ZrHfS4, neutral zirconium monovacancy in a sheet, 24-site supercell, all Δμ = 0 relative to the elemental phases / PBEsol / defect formation enthalpy ΔH_f: 7.31 eV
Ga2Te3 (digallium tritelluride) (Cc, monoclinic) / HSE06 / formation energy from the elements: -0.42 eV per atom; vs measured: Ga2Te3 (F-43m): formation enthalpy = -199 kJ/mol (298 K, calorimetry)
Ru2GeSi (Fm-3m, cubic), (110) slab, slab thickness = 6.3 Å / TM / work function φ: 4.82 eV
Au4Ag3In2, (001) film, about 8 Å thick (on the ordered crystal's own axes), with Cu for the outermost Ag / SG4 (remark: doubtful) / work function φ: 4.14 eV
AlCrF6 (R-3, rhombohedral), (11-20) slab, slab thickness = 9.9 Å / HSE06 / largest atomic spin magnetic moment: 2.573 μB
Ru6V5Si (Cmmm, orthorhombic), (010) slab, slab thickness = 19.0 Å / N12 / density of states within about 0.2 eV of the Fermi energy: 1.113 states/eV per atom
Ru2MoNb3, (010)-oriented slab, t_film ≈ 13 Å, surface ∥ parent {110}_cubic, outermost Ru → Ni / HISS / calculated VBM–CBM gap: 0.00 eV
AlNiMoTa (F-43m, cubic), (110) slab, slab thickness = 4.3 Å / LDA / work function φ: 4.38 eV
Bi4Ir4TeS3 (R3, rhombohedral) / MS2 (remark: doubtful: it includes the strain energy of another functional's geometry) / formation energy from the elements: -0.19 eV per atom
NiPt5 (P-62m, hexagonal), (10-10) slab, slab thickness = 16.3 Å / PBEsol / calculated VBM–CBM gap: 0.00 eV
Al2CdZnAg4Te8 (C2, monoclinic) / optB88-vdW / density of states within about 0.4 eV of the Fermi energy: 0.519 states/eV per atom
CuY6Se3S2 (C2/m, monoclinic), substitutional phosphorus impurity at the sulfur site, site fraction 1/8 / SG4 (remark: doubtful: it includes the strain energy of another functional's geometry) / energy of substitution: 0.69 eV
IrCo2Al (P4/mmm), (110) surface, 9.2 Å film / PBEsol / work function φ: 5.02 eV
Ru3Ga2Al (Cmmm), (010) surface, 6.3 Å film / PBEsol / γ_surf: 2.00 J m⁻²
Ni4LaSi (Cmmm, orthorhombic), substitutional zirconium impurity at the lanthanum site, site fraction 1/6 / BEEF-vdW (remark: doubtful: it includes the strain energy of another functional's geometry) / energy of substitution: 0.20 eV
Al8Au4PtAg3 (P1, triclinic) / MS1 (remark: doubtful: it includes the strain energy of another functional's geometry) / formation energy from the elements: -0.46 eV per atom
MgPb3Sn2Te6 (P-1), neutral Te vacancy (next to 3 Pb and 3 Sn), 36-atom cell, from the pure elements / optB86b-vdW (remark: doubtful: it includes the strain energy of another functional's geometry) / defect formation enthalpy ΔH_f: 2.21 eV
AgPt2 (P-3m1, trigonal), (10-10) slab, slab thickness = 11.9 Å / HSE06 / work function φ: 5.11 eV
Cr3NbTa3 (P-6m2, hexagonal) / PET-OMat-S (machine-learned potential) / bulk elastic modulus: 219 GPa
SnCo4Hf8Sb3 (Cm, monoclinic) / PET-OMat-S (machine-learned potential) / atomic volume: 19.5 Å³/atom
In2Ga3P4As (Cm), (010) surface, 8.0 Å film / MS-PBEl / electron affinity: 3.80 eV
GaPSe4 (P-42c, tetragonal), substitutional arsenic impurity at the selenium site, site fraction 1/32 / rVV10 / M_tot per cell: 1 μB / largest atomic spin magnetic moment: 0.143 μB
La2Pd3InGa4 (C222), Al substituting for Ga (site 1 of 3), 1 in 12 / PBEsol / lattice parameter along the a axis: 6.090 angstrom / cell length b: 6.115 angstrom / c lattice constant: 10.68 angstrom / ⟨d_NN⟩ (dopant site, 4-fold coordination): 2.513 angstrom / ΔV_atom/V_atom: 0.048 %
FePtO2, (11-20)-oriented slab, ca. 8 Å thick, in the ordered crystal's own setting, outermost Fe sites occupied by Cr / PBEsol / work function φ: 4.26 eV
orthorhombic AIS, (100) slab, slab thickness = 3.5 Å / r2SCAN+D4 / ionization energy: 5.84 eV
Cr3N (P6322) / PBEsol / calculated VBM–CBM gap: 0.00 eV
Fe3VSc4O12 (P-1, triclinic) / r2SCAN / density of states within about 0.4 eV of the Fermi energy: 0.311 states/eV per atom / electron spin polarization in an energy window around E_F: -38.76 % / largest atomic spin magnetic moment: 3.927 μB / formation energy referenced to the Pnma phases of ScVO3 and ScFeO3: -1.692 meV atom⁻¹
MnFePd2Ni4 (Pmm2) / PBEsol / lattice parameter along the a axis: 3.621 angstrom / cell length b: 3.637 angstrom / c lattice constant: 7.243 angstrom
Sn4Pb4S2Te3Se3 (P2/m, monoclinic) / PET-MAD-S 1.6 (machine-learned potential) / modulus of rigidity (Hill average): 22.85 GPa / modulus of elasticity (Hill average): 58.62 GPa / largest normal-mode wavenumber at the simulation cell's Brillouin-zone center: 202.2 cm-1 / VRH Poisson's ratio: 0.283 / isotropic aggregate V_P: 3.304 km/s / shear sound speed (polycrystalline): 1.819 km/s
AlNaSe2 (I-42d, tetragonal), (110) slab, slab thickness = 4.7 Å / rev-vdW-DF2 (remark: doubtful: it includes the strain energy of another functional's geometry) / γ_surf: 0.31 J m⁻²
VTiHfSe6, neutral selenium monovacancy (next to 2 Ti and 1 V) in a sheet, 27-site supercell, all Δμ = 0 relative to the elemental phases / PBEsol / defect formation enthalpy ΔH_f: 1.84 eV
chalcopyrite copper aluminum sulfide, substitutional bismuth impurity at the copper site, site fraction 1/8 / HSE06 (remark: doubtful: it includes the strain energy of another functional's geometry) / energy of substitution: 3.57 eV